low-density a-InGaZnO4 (ρ = 4.75 g/cm³), In atom (with a share of the trapped electrons; neighbours O at 2.10, 2.14, 2.33 and 2.48 Å; nearest metal Zn at 2.66 Å; 2.98 Å from the defect) at interstitial H (charge -1; as a hydroxyl; nearest metals Zn at 2.5 Å, In at 2.6 Å, Zn at 2.6 Å, In at 3.0 Å and Zn at 3.0 Å) / r2SCAN (remark: not checked against measurements; a learned potential made the glass; it may ionize in a larger cell; metals trap two of the electrons, and in HSE06 such forms are almost never as stable as charge +1; without the cell's charged background, about 0.2 eV higher per unit of positive charge; with the core hole its sign may differ) / initial-state In 1s binding-energy shift (relative to its element's mean in the defect-free film) -0.21 eV / initial-state In 1s binding-energy shift (relative to the same atom without the defect) -0.47 eV